Calculated properties

At the revPBE level, monoclinic Ru-Pt-Rh-Al compound RuPtRh2Al8 in C2/m shows a mean atomic volume of 17.6 A^3/atom.